First-principles data

amorphous WO3, reaction W-O + NH3 → W-NH2 + H-O of one molecule with one W-O bond, at one 1.93 Å bond picked as typical, with the attacked W bonded to 6 O, and the leaving O to 2 W at an angle of 109° to the bond, in the product by r2SCAN+rVV10 (remark: a learned potential made the glass; its cells are open ones, with large voids; the attacked bond doesn't fully break) => W–O distance for the scissile bond (attacked to departing atom) 2.13 Å, internuclear distance r between the attacked tungsten and the nitrogen of the attacking molecule 1.95 Å, distance between the attacking molecule's nitrogen and the transferring hydrogen 2.49 Å, r(leaving O···transferred H) 0.99 Å
Si, Au–Na complex (Au(Si)–Naᵢ), μ_tot(q = 0) = 0 μB, μ_tot(q = -1) = 1 μB, q = 0 in a metastable atomic configuration by HISS + one-dimensional multiphonon theory with HSE06 coupling (remark: the spin is unsure; a lower electronic state was found; the carrier changes its orbital on the way; other routes probably dominate; such values missed their lab check badly, and real capture can be far faster) => σn (direct multiphonon, 300 K, q = 0) 1.4e-22 cm²
α-cristobalite SiO2(101) with 4.9 single silanols per nm², band of the Si-O stretch of OH bonded to Si (mixed with the bend of OH bonded to Si; motion of the slab's own bonds; 5 modes per cell) at the reacting site before the step O-H* + Ru(EtCp)(dmpd) → O-Ru(EtCp)* + Hdmpd (dmpd = 2,4-dimethylpentadienyl), 1.6 nm² cell by DFT (PBEsol) (remark: not checked against measurements) => IR intensity per cell with the field normal to the surface 300 km/mol
interstitial H in amorphous In2O3 (in cells of 150 atoms), H attached to In (1.86 Å) and a second In (1.89 Å), 2.47 Å from the closest O, charge state q = -1 by r2SCAN meta-GGA (remark: a learned potential made the glass; this method's wavenumbers just missed their lab check) => ω_max of H (harmonic) 1627 cm⁻¹, net Bader charge of H -0.47 e
reaction SiCl4* → SiCl3* + Cl* on Si-terminated MnP-type RhSi(011) (axes b < a < c) precovered with 3.8 PF3 per nm², 1.58 nm² of surface per periodic cell by harmonic transition-state theory on rev-vdW-DF2 (remark: this method missed its lab check on clean surfaces' barriers; may be too fast, as any rise to the separated fragments isn't counted) => log10(kf/s⁻¹) at 200 °C -2.2, log10(kf/s⁻¹) at 300 °C 0.2, log10(kf/s⁻¹) at 400 °C 1.9, decadic logarithm of the reactive sticking coefficient at 300 °C in the absence of blocking by the layer -12.3
amorphous multicomponent oxide with In, Ga and Zn cations in a mole ratio of 4:1:1, O atom (bonded to 3 In at 2.07 to 2.25 Å), quenched sample no. 6, free of defects by LAK on r2SCAN geometries (remark: such values missed their lab check; a learned potential made the glass; the sign means little, as η is near 1) => ¹⁷O quadrupole coupling constant (C_Q) 2.82 MHz
amorphous Ga-Zn oxide (Ga:Zn = 1:1), O atom (bonded to 2 Ga and 1 Zn; 3.56 Å from the defect) at interstitial H (charge -1; as a hydroxyl; nearest metals Zn at 2.4 Å, Zn at 2.4 Å, Zn at 2.5 Å, Zn at 2.6 Å and Ga at 2.7 Å) by LAK on r2SCAN geometries (remark: such values missed their lab check; a learned potential made the glass; metals trap two of the electrons; includes a lasting rearrangement of the glass) => ¹⁷O quadrupole coupling constant (C_Q) 5.06 MHz
rhombohedral LaAlO3 (R-3c), Si on Al's site next to Sr on La's site, charge 0, atom: Si with 6 O at 1.80 to 1.83 Å, part of the defect by r2SCAN ΔSCF (remark: such values missed their lab check; the frozen core may make Si's shifts 10 to 20% too large) => Si 2p core-level shift with respect to Si_Al in the +1 charge state -0.11 eV, initial-state contribution to the Si 2p core-level shift relative to substitutional Si on the Al site in charge state +1 -0.12 eV, core-hole screening contribution to the Si 2p binding-energy shift with respect to substitutional Si_Al with charge +1 0.01 eV
OH-covered monoclinic HfO₂(1̄11) (2.3 terminal OH nm⁻², 2.3 bridging OH nm⁻²), band of the bend of OH bonded to two Hf (the higher in wavenumber of 2 such; 3 modes per cell) at the reacting site before the step O-H* + TaCl5 → O-TaCl4* + HCl, cell covering 1.3 square nanometres by DFT (PBEsol) (remark: not checked against measurements) => IR intensity per cell with the field normal to the surface 1.4 km/mol
wurtzite GaN (P63mc), Li on Ga's site next to Mg on Ga's site, net spin 2 μB at charge +1 and 1 μB at charge 0 by HSE06 + one-dimensional multiphonon theory (remark: the same atoms are lower as another defect; from an extrapolated curve; other routes probably dominate; such values missed their lab check badly, and real capture can be far faster) => hole capture cross section by direct multiphonon emission at 300 K for the defect in charge state 0 4.4e-17 cm², hole capture cross section by direct multiphonon emission at 150 K for the defect in charge state 0 5.2e-17 cm², hole capture cross section by direct multiphonon emission at 450 K for the defect in charge state 0 4e-17 cm², direct multiphonon rate coefficient for hole capture at T = 300 K into the defect with initial charge q = 0 4.4e-10 cm³/s, local Arrhenius activation energy of the cross-section for capturing a hole at charge 0, near 300 K -0.01 eV
Zr(NMe2)4 adsorbed on hydroxylated wurtzite ZnO(0001), with 5.6 bridging OH per nm², not dissociated, surface concentration 0.92E14 cm-2 by r2SCAN+rVV10 (remark: not checked against measurements; the slab has an unscreened polarization field; a bond of the surface opens) => adsorption energy (negative if bound) -3.35 eV
aluminum nitride AlN, interstitial Co atom (Coᵢ), q = -1, defect density 1×10²⁰ cm⁻³, without phonon-carrier scattering, orientational average by PBEsol (partly with r2SCAN force constants) + T-matrix and Boltzmann transport (remark: the same calculation in r2SCAN missed its lab check on dopants that give free carriers; the defect's scattering is probably a little low; from a small supercell, whose images affect the defect strongly) => kL (T = 200 K) 177 W/mK, kL (T = 400 K) 98.7 W/mK, kL (T = 600 K) 71.4 W/mK
zinc blende Si₀.₅Ge₀.₅, Ga–P complex (Ga(Si)–P(Ge)), an ordered alloy, charge 0, atom: Ge with 3 Si at 2.38 to 2.40 Å and 1 Ga at 2.42 Å, 2.4 Å from the defect by HSE06 ΔSCF on r2SCAN geometries (remark: such values missed their lab check; one k-point can split like atoms by about 0.3 eV) => Ge 2p core-level shift relative to the perfect crystal -0.33 eV
a-SiO₂ with OH:Si = 1:6 (Si₃₆O₇₅H₆ cell), reaction Si-OH + HBr → Si-Br + H2O of one molecule with one Si-OH bond, at one 1.61 Å bond picked as typical, with the attacked Si bonded to 4 O, and the leaving O to 1 H and 1 Si at an angle of 120° to the bond, with the molecule beside it, before it reacts by r2SCAN+rVV10 (remark: the glass is a bond-switching model) => Si–O distance for the scissile bond (attacked to departing atom) 1.64 Å, internuclear distance r between the attacked silicon and the bromine of the attacking molecule 3.25 Å, distance between the attacking molecule's bromine and the transferring hydrogen 1.45 Å, r(leaving O···transferred H) 1.71 Å
SiC (#186), silicon recoil atom, 4H polytype, single trajectory of a 42.8 eV PKA on one of the inequivalent sites, coordinated by 4 C, 192-atom supercell at 0 K, recoil direction about 3° from [0001̄] and 68° from the direction to a bonded neighbor, impact parameter 0.2 Å with the C atom 3.1 Å ahead by RPBE on r2SCAN geometries (remark: not checked against measurements) => trajectory's peak potential energy above that of the defect-free crystal 29.55 eV
the reaction Al(CH3)2Cl* → Al(CH3)2* + Cl* on Al-terminated RuAl(100) precovered with 5.6 Cl per nm², 1.07 nm² cell by harmonic transition-state theory on RPBE//rev-vdW-DF2 (remark: the search may have missed a lower arrangement of the layer; any barrier to entering the layer is left out; only an estimate, as no saddle converged; may be too fast, as any rise to the separated fragments isn't counted) => decadic logarithm of the reactive sticking coefficient at 300 °C in the absence of blocking by the layer -15.8
amorphous multicomponent oxide with In, Ga and Zn cations in a mole ratio of 1:4:1, O atom (neighbours Zn at 1.94 Å (which has 4 O), Zn at 1.95 Å (5 O), Ga at 1.97 Å (5 O), In at 2.50 Å (4 O); 3.4 Å from the defect) at an O vacancy holding one H (charge -1; as H on metal; the missing O was bonded to 1 In, 1 Ga and 1 Zn; nearest metals Ga at 1.5 Å, In at 1.8 Å, Zn at 2.3 Å, In at 3.4 Å and Ga at 3.6 Å) by r2SCAN meta-GGA (remark: such values missed their lab check; a learned potential made the glass; metals trap two of the electrons, and in HSE06 such forms are almost never as stable as charge +1) => ¹⁷O quadrupole coupling constant (C_Q) -3.06 MHz, quadrupolar asymmetry 0.64
S diffusion along the coincidence-site-lattice interface between Cu(111) and Al-terminated α-Al₂O₃(0001), 13:4 heterointerface supercell, azimuthal angle 13.9°, misfit strain of -4.2% and -4.2% accommodated in Al₂O₃ by RPBE (remark: the same calculation in r2SCAN missed its lab check; an idealized interface; metastable, as the host can rebuild around the defect; the cell's two interfaces act on each other across the thin layer) => segregation energy, E_seg, with respect to the most stable bulk site in Cu (negative for attraction) -1.37 eV
gaseous Ga(OH)(Me-amd)2, name: bis(N,N'-dimethylacetamidinato)(hydroxo)gallium by binary-encounter-Bethe (BEB) theory on G0W0 levels//ωB97X-D3(BJ) (remark: not checked against measurements) => electron energy at the ionization cross section maximum 76 eV
c-[C(CH)CCCCH(O)]* → CHC(C)CH(O)CC* on Ir(100) by harmonic transition-state theory on optB88-vdW//rev-vdW-DF2 (remark: the same calculation in rev-vdW-DF2 missed its lab check on barriers) => log10(kf/s⁻¹) at 200 °C 5.7, log10(kf/s⁻¹) at 300 °C 7.1, log10(kf/s⁻¹) at 400 °C 8.0, 300 °C reverse rate constant, log10(k/s⁻¹) 4.5
ordered GeSe₀.₂₅S₀.₇₅ (#2), P substitutional on Ge (P(Ge)), chemically ordered alloy, 2i lattice site, coordination shell of 2 S and 1 Se with mean radius 2.47 Å by DD-RSH-CAM => shortest P–S separation, defect charge +1 2.14 Å, magnitude of the P displacement from its lattice site for defect charge +1 0.35 Å, shortest P–S separation, defect charge -1 2.15 Å, magnitude of the P displacement from its lattice site for defect charge -1 0.84 Å
Si4O5N2 on Si(001), added S atom (bonded to 1 H at 1.33 Å and 1 Si at 2.13 Å with an angle of 93°; 0.4 Å into the amorphous Si4O5N2 from the interface) at a Si dangling bond (backed by three Si, a model of the Pb1 centre) with added SH (charge 0; 0.4 Å into the Si from the interface) in a stack by HSE06 ΔSCF (remark: atoms' shifts narrowly missed their lab check; one small model of the interface) => S 2p3/2 BE (vs. Si VBM, calibrated to one measured peak) 161.45 eV
amorphous InGaZnO4 (cooled at 3 K/ps), O atom (bonded to 2 In and 2 Ga; 3.35 Å from the defect) at an O vacancy holding one H (charge +1; as H on metal; the missing O was bonded to 1 In, 1 Ga and 1 Zn; nearest metals Ga at 1.9 Å, Zn at 1.9 Å, In at 2.2 Å, Ga at 3.5 Å and Ga at 3.5 Å) by HSE06 on r2SCAN geometries (remark: such values missed their lab check; a learned potential made the glass) => ¹⁷O quadrupole coupling constant (C_Q) 2.48 MHz
α-MoO₃(010) (initially bare) at a coverage of 10.8 HF/nm², simulation cell with a 1.29 nm² cross-section parallel to the surface by r2SCAN+rVV10 (remark: a rebuilt layer, which a real surface needn't reach; the slab may be too thin) => initial mean Bader charge on lifted surface Mo with 5 bonds to added F 2.80 e, mean q_Bader(Mo) after modification, lifted surface Mo bonded to 5 added F atoms 3.04 e